First-principles data

PET-MAD-S 1.6+D3(BJ) (machine-learned potential) predicts that 3C-silicon carbide (F-43m, No. 216) has a mean lattice thermal conductivity at 300 K of 490.8 W/(m K) and a mean lattice thermal conductivity at 300 K with a single isotope of each element of 560.8 W/(m K). When it is measured, the thermal conductivity is 490 W/(m K) (β (3C), single crystal, 300 K). PBEsol predicts that ordered AlAs0.5P0.5 (P-4m2, No. 115) has a mean lattice thermal conductivity at 300 K of 50.31 W/(m K), a lattice thermal conductivity across the c axis at 300 K of 53.60 W/(m K) and a mean lattice thermal conductivity at 300 K with a single isotope of each element of 50.31 W/(m K). PET-OMat-S (machine-learned potential) predicts that KLaTe2 (R-3m) has a mean lattice thermal conductivity at 300 K of 2.025 W/(m K), a lattice thermal conductivity across the c axis at 300 K of 2.479 W/(m K), a lattice thermal conductivity along the c axis at 300 K of 1.116 W/(m K) and a mean lattice thermal conductivity at 300 K with a single isotope of each element of 2.050 W/(m K). PET-OMat-S (machine-learned potential) predicts that zinc-blende cadmium selenide (4.5 GPa) has a mean lattice thermal conductivity at 300 K of 6.005 W/(m K) and a mean lattice thermal conductivity at 300 K with a single isotope of each element of 6.171 W/(m K). Experimentally, CdSe (hexagonal, P63mc) at ambient pressure has a thermal conductivity of 0.09 W/(cm K).